crystal, space group, system, functional, result
trigonal InGaAlP3, P3m1, -, GGA-PBE, electron effective mass 0.11 m0
(111)-oriented Cu3Au-type MnPt3 surface, -, 11.2 Å film, optB86b-vdW, calculated bandgap 0.00 eV